Simulation summary

## MgMoN2 [P63/mmc], temperature: 300, doping: 20
a constant relaxation time in r2SCAN with spin-orbit coupling results
Seebeck coefficient with 10²⁰ electrons per cm³ at 300 K from the bands alone: -216 μV/K
Seebeck coefficient with 10²⁰ holes per cm³ at 300 K from the bands alone: 72 μV/K

## SnMgCu2Te4 [I-42m, No. 121], temperature: 300, bands: hse06, doping: 20
Boltzmann transport at a constant relaxation time (r2SCAN's bands fitted to HSE06's, with spin-orbit coupling) results
Seebeck coefficient with 10²⁰ electrons per cm³ at 300 K from the bands alone: -74 μV/K
conductivity mass with 10²⁰ electrons per cm³ at 300 K: 0.33 mₑ
complexity factor with 10²⁰ electrons per cm³ at 300 K: 2.1
peak power factor with electrons at 300 K for 10 fs: 5.4 μW/(cm K²)
peak power factor with electrons at 300 K for 10 fs along the best axis: 6.1 μW/(cm K²)
ratio of the best axis's peak power factor with electrons at 300 K to the worst axis's at that doping: 1.5

## In5TlSe7 [P21/m, No. 11], temperature: 300, doping: 20
a constant relaxation time in r2SCAN with spin-orbit coupling results
Seebeck coefficient with 10²⁰ electrons per cm³ at 300 K from the bands alone: -85 μV/K
Seebeck coefficient with 10²⁰ holes per cm³ at 300 K from the bands alone: 70 μV/K